[GW (G0W0 from r²SCAN)] Ge-fresnoite (Ba2TiGe2O8) (P4bm, no. 100): computed least direct gap = 6.39 eV, quasiparticle weight at valence top = 0.77, quasiparticle weight at conduction bottom = 0.85, computed band gap with spin-orbit coupling = 6.29 eV, computed least direct gap with spin-orbit coupling = 6.39 eV
[HSE06] AgTeAt (C2/m): computed least direct gap = 0.75 eV, computed band gap with spin-orbit coupling = 0.08 eV, computed least direct gap with spin-orbit coupling = 0.08 eV